We ran DFT-PBEsol on monoclinic intermetallic Au7Al3 [C2/m, #12] and found that its density is 14.56 g/cm³, its lattice constant a is 14.00 Å, its lattice constant c is 5.640 Å and its mean distance from the Au site to its first shell of neighbours is 2.935 Å.
When tetragonal intermetallic Ti2Nb2AgCu5 [P4mm, #99] is calculated with DFT-r2SCAN, the density is 8.037 g/cm³, the mean distance to the nearest neighbour is 2.631 Å, the lattice constant a is 3.224 Å, the lattice constant c is 14.06 Å and the mean distance from the Nb site to its first shell of neighbours is 2.882 Å.
When orthorhombic Al6PSb5 [Pmmm, #47] is calculated with DFT-PBEsol, the density is 5.369 g/cm³, the mean distance to the nearest neighbour is 2.873 Å, the lattice constant a is 3.256 Å, the lattice constant b is 7.105 Å, the lattice constant c is 10.72 Å and the mean distance from the Al site to its first shell of neighbours is 3.084 Å.
We ran rVV10 on Ti3Se2Te4 [P-3m1] and found that its density is 5.766 g/cm³, its mean distance to the nearest neighbour is 2.731 Å, its lattice constant a is 3.733 Å, its lattice constant c is 19.38 Å and its mean distance from the Ti site to its 6 nearest neighbours is 2.731 Å.
When monoclinic Ti6P3Se4S2 [C2/m, #12] is calculated with r2SCAN+D3(BJ), the density is 4.555 g/cm³, the mean distance to the nearest neighbour is 2.462 Å, the lattice constant a is 6.028 Å, the lattice constant b is 10.44 Å, the lattice constant c is 9.021 Å and the β of the conventional cell is 102.6 °.
We ran DFT-PBEsol on tetragonal intermetallic MgZnGa [I4mm, #107] and found that its density is 5.019 g/cm³, its mean distance to the nearest neighbour is 2.778 Å, its lattice constant a is 3.447 Å, its lattice constant c is 8.877 Å and its mean distance from the Zn site to its 14 nearest neighbours is 3.030 Å.
When Na2CuPS4 [I-42m] is calculated with DFT-PBEsol, the density is 2.612 g/cm³, the mean distance to the nearest neighbour is 2.258 Å, the lattice constant a is 5.184 Å, the lattice constant c is 12.71 Å and the mean distance from the Na site to its 4 nearest neighbours is 2.695 Å.
When triclinic Sc4AsTeSe3 [P-1, #2] (ordered P-1 structure with 39% unlike-atom pairs) is calculated with DFT-r2SCAN, the density is 4.856 g/cm³, the mean distance to the nearest neighbour is 2.676 Å, the lattice constant a is 6.729 Å, the lattice constant b is 6.773 Å and the lattice constant c is 10.40 Å.
When monoclinic HfTaSeTe3 [Pm, #6] is calculated with r2SCAN+rVV10, the density is 8.258 g/cm³, the mean distance to the nearest neighbour is 2.719 Å, the lattice constant a is 6.529 Å, the lattice constant b is 3.762 Å, the lattice constant c is 6.724 Å and the β of the conventional cell is 90.51 °.
When cubic K2TeBr6 [Fm-3m] (-1% uniaxial strain along [001]) is calculated with DFT-HSE06, the density is 3.553 g/cm³, the mean distance to the nearest neighbour is 2.948 Å, the shortest distance from Br to its first shell of neighbours is 2.693 Å, the longest distance from Br to its first shell of neighbours is 2.697 Å and the mean transverse strain is 0.320 %.
When tetragonal intermetallic Au5Zn4Sn [P4/mmm, #123] is calculated with DFT-r2SCAN, the density is 13.41 g/cm³, the mean distance to the nearest neighbour is 2.760 Å, the lattice constant a is 3.187 Å, the lattice constant c is 16.64 Å and the mean distance from the Sn site to its 14 nearest neighbours is 3.236 Å.
When tetragonal Fe2CuCo2NiGa2 [P-4m2, #115] is calculated with DFT-PBEsol, the density is 8.972 g/cm³, the mean distance to the nearest neighbour is 2.480 Å, the lattice constant a is 3.684 Å, the lattice constant c is 6.698 Å and the mean distance from the Cu site to its 12 nearest neighbours is 2.540 Å.
When orthorhombic ordered Cd0.25Hg0.25Zn0.5Te [Pmm2, #25] (ordered Pm structure with 62% unlike-atom pairs) is calculated with DFT-HSE06, the density is 6.179 g/cm³ and the mean distance to the nearest neighbour is 2.716 Å.
When rhombohedral Mg2HfPO6 [R3, #146] is calculated with DFT-r2SCAN, the density is 5.156 g/cm³, the mean distance to the nearest neighbour is 1.804 Å, the lattice constant a is 5.159 Å, the lattice constant c is 14.84 Å and the mean distance from the P site to its 6 nearest neighbours is 2.116 Å.
We ran DFT-PBEsol on SrCl2 [Pnnm] and found that its density is 2.691 g/cm³, its mean distance to the nearest neighbour is 2.871 Å, its lattice constant a is 6.615 Å, its lattice constant b is 6.658 Å, its lattice constant c is 4.441 Å and its mean distance from the Sr site to its 6 nearest neighbours is 2.875 Å. When SrCl2 (Fm-3m) is measured, the density is 3.05 g/cm³ (288 to 298 K).
We ran rev-vdW-DF2 on trigonal GeP [P-3m1, #164] and found that its density is 4.241 g/cm³, its mean distance to the nearest neighbour is 2.383 Å, its lattice constant a is 3.711 Å, its lattice constant c is 6.802 Å and its mean distance from the Ge site to its 4 nearest neighbours is 2.409 Å. As measured, GeP (tetragonal high-pressure phase (distorted NaCl), quenched, I4mm) has a density of 4.9 g/cm³ (X-ray density).